First-principles data

| compound | case | theory | remark | ionization energy [eV] |
|---|---|---|---|---|
| In2GaSe3 | sheet | SCAN | doubtful | 6.09 |